TiVO4 in P-1, triclinic
functional: r²SCAN+U
formation enthalpy: -2.9 eV per atom

MgAl2Se2S2 in R-3m, rhombohedral
functional: r2SCAN
formation enthalpy: -1.2 eV per atom

ScCoSi in Pnma, orthorhombic
functional: r2SCAN
formation enthalpy: -0.8 eV per atom

LaScSi in I4/mmm, tetragonal
functional: r2SCAN
formation enthalpy: -0.7 eV per atom

CrCoIr2 in Pmmn, orthorhombic
functional: r2SCAN
formation enthalpy: -0.1 eV per atom

cubic K3Sb in Fm-3m
functional: r2SCAN
formation enthalpy: -0.5 eV per atom
experimental value: K3Sb (hexagonal DO18, P63/mmc): formation enthalpy = -188 kJ/mol (298 K)

Os2Al3 in I4/mmm, tetragonal
functional: r2SCAN
formation enthalpy: -0.6 eV per atom

NaClF4 in I4/mcm, tetragonal
functional: r2SCAN
formation enthalpy: -1.5 eV per atom

Fe3Ni3Pt2 in Pmmm
functional: r2SCAN
formation enthalpy: -0.2 eV per atom

Li2TiTeO6 in Pnn2
functional: r2SCAN
formation enthalpy: -2.2 eV per atom

YCrTeO6 in P-31c, trigonal
functional: HSE06
formation enthalpy: -2.2 eV per atom

Rb2LiNbSe4 in Fddd, orthorhombic
functional: r²SCAN+rVV10
formation enthalpy: -1.3 eV per atom

GaSnO3 in P-31m
functional: PBEsol
formation enthalpy: -1.6 eV per atom

LiScSn in P4/nmm
functional: r2SCAN
formation enthalpy: -0.6 eV per atom

CsBa2Ga2F11 in I4/mmm, tetragonal
functional: r2SCAN
formation enthalpy: -3.5 eV per atom

BaSrS2 in P4/mmm, tetragonal
functional: HSE06
formation enthalpy: -2.3 eV per atom

CuPdS2 in P42/mmc, tetragonal
functional: r2SCAN
formation enthalpy: -0.3 eV per atom

LiMn4N4 in I4/m
functional: r2SCAN
formation enthalpy: -0.5 eV per atom

Ti3WMo2B4 in Amm2, orthorhombic
functional: r2SCAN
formation enthalpy: -0.7 eV per atom

Sc2Zn in Cmcm
functional: r2SCAN
formation enthalpy: -0.3 eV per atom

LaPS in Pnma, orthorhombic
functional: r2SCAN
formation enthalpy: -1.9 eV per atom

sodium orthostannate (Na4SnO4) in P-1, triclinic
functional: r2SCAN
formation enthalpy: -1.7 eV per atom

Bi2FeGaO6 in R3, rhombohedral
functional: r2SCAN
formation enthalpy: -1.6 eV per atom

Ba8Y4CuW3O24 in I4/mmm, tetragonal
functional: r²SCAN+U+rVV10
formation enthalpy: -3.1 eV per atom

y-yttrium pyrosilicate
functional: HSE06
formation enthalpy: -3.4 eV per atom

Y2OsGa3 in Cm, monoclinic
functional: r2SCAN
formation enthalpy: -0.6 eV per atom

Cs2Pd2RhSe4 in Fmmm, orthorhombic
functional: HSE06
formation enthalpy: -0.9 eV per atom

FeCo2B in Pnma, orthorhombic
functional: r2SCAN
formation enthalpy: -0.2 eV per atom

Cu2ZnGeTe4 in I-4, tetragonal
functional: HSE06+D3
formation enthalpy: -0.2 eV per atom

InNbO3 in Fd-3m
functional: r2SCAN
formation enthalpy: -2.3 eV per atom

C4H2O3Cl2 in P-1
functional: r²SCAN+rVV10
formation enthalpy: -0.6 eV per atom

Cs2KMnF6 in I4/mmm, tetragonal
functional: r²SCAN+U
formation enthalpy: -3.0 eV per atom